Calculated properties

At the r2SCAN+rVV10 with spin–orbit coupling level, CN substituting for S in freestanding monolayer 2H-WS2 (remark: such values missed their lab check) shows a transition level ε(0/+) measured from the VBM of 0.32 eV, a transition level ε(0/+) measured down from the CBM of 1.40 eV, a charge-state transition energy E(+1/0) on the absolute vacuum scale of -5.41 eV, a transition level ε(−/0) measured from the VBM of 1.44 eV, a transition level ε(−/0) measured down from the CBM of 0.27 eV and a charge-state transition energy E(0/-1) on the absolute vacuum scale of -4.28 eV.
According to DD-r2SCAN, the Hf–H complex (Hf_Si–H_i) in α-quartz SiO2 (net spin moment: 1 μB for charge 0, 0 μB for charge -1, metastable defect configuration for charge 0) (remark: one charge is never the lowest (negative U)) has a transition level ε(−/0) measured from the VBM of 5.82 eV and a transition level ε(−/0) measured down from the CBM of 4.76 eV.
At the dielectric-dependent range-separated hybrid r2SCAN level, Ge_S point defect in suspended monolayer 1T-HfS2 (remark: a shallow level, mostly set by the cell's size; depends on the cell's size; such values missed their lab check) shows a transition level ε(+/2+) measured from the VBM of 2.01 eV, a transition level ε(+/2+) measured down from the CBM of 1.05 eV and a charge-state transition energy E(+2/+1) on the absolute vacuum scale of -5.49 eV.
According to r2SCAN with HSE06 band edges + a polaron self-interaction correction, Na at the In position in InAl7N8 in Cm, monoclinic (chemically ordered alloy) (remark: an unsure finite-size correction; the host's gap may be too narrow) has a transition level ε(2−/−) measured from the VBM of 2.29 eV and a transition level ε(2−/−) measured down from the CBM of 2.24 eV.
According to r2SCAN+rVV10 with spin–orbit coupling, O2 occupying one Se site in an unsupported 1T-phase HfSe2 monolayer (remark: depends on the cell's size; the same atoms are lower as another defect; one charge is never the lowest in HSE06 (negative U); such values missed their lab check) has a transition level ε(−/0) measured from the VBM of 0.21 eV, a transition level ε(−/0) measured down from the CBM of 0.58 eV and a charge-state transition energy E(0/-1) on the absolute vacuum scale of -5.51 eV.
According to dielectric-dependent range-separated hybrid r2SCAN, N-doped puckered SnSe monolayer, N on the Se sublattice, free-standing (remark: such values missed their lab check) has a transition level ε(−/+) measured from the VBM of 0.60 eV, a transition level ε(−/+) measured down from the CBM of 1.59 eV and a charge-state transition energy E(+1/-1) on the absolute vacuum scale of -4.48 eV.
According to HSE06 + a hydrogenic model with r2SCAN's band mass, Na at an interstitial site in alpha-Ga2O3 in R-3c, rhombohedral (remark: a lower state may be missing; the host's gap may be too narrow; this method missed its lab check) has a transition level ε(0/+) measured from the VBM of 4.62 eV and a transition level ε(0/+) measured down from the CBM of 0.02 eV.
At the G0W0 from r2SCAN + r2SCAN relaxation energies level, Zn at an interstitial site in Si2CN4 in Aea2, orthorhombic (remark: a lower state may be missing; the host's gap may be too narrow; not converged with the cell's size; not checked against measurements) shows a transition level ε(0/2+) measured from the VBM of 3.35 eV.
At the G0W0 from r2SCAN + r2SCAN relaxation energies level, Gd at the Si position in zinc-blende GeSi in F-43m, cubic (remark: not converged with the cell's size; a charge may not be stable; not checked against measurements; 4f levels left out) shows a transition level ε(0/+) measured from the VBM of 0.42 eV and a transition level ε(−/0) measured from the VBM of 0.50 eV.
According to r2SCAN+rVV10 with HSE06 band edges, La at the Mo position in 2H-MoSe2 in P63/mmc, hexagonal (remark: the carriers may be the host's own; less sure for a partly filled d or f shell; this method missed its lab check) has a transition level ε(2−/−) measured from the VBM of 0.79 eV and a transition level ε(2−/−) measured down from the CBM of 0.60 eV.
At the G0W0 from r2SCAN + r2SCAN relaxation energies level, Mo at an interstitial site in ferroelectric orthorhombic HfO2 (remark: a lower state may be missing; less sure for a partly filled d or f shell; an unsure finite-size correction; the host's gap may be too narrow; not converged with the cell's size; not checked against measurements) shows a transition level ε(5+/6+) measured from the VBM of 0.96 eV.
At the dielectric-dependent range-separated hybrid r2SCAN level, substitutional vanadium at the Zr site in free-standing monolayer 1T-ZrSe2 (remark: such values missed their lab check) shows a transition level ε(2−/−) measured from the VBM of 1.48 eV, a transition level ε(2−/−) measured down from the CBM of 0.34 eV and a charge-state transition energy E(-1/-2) on the absolute vacuum scale of -5.02 eV.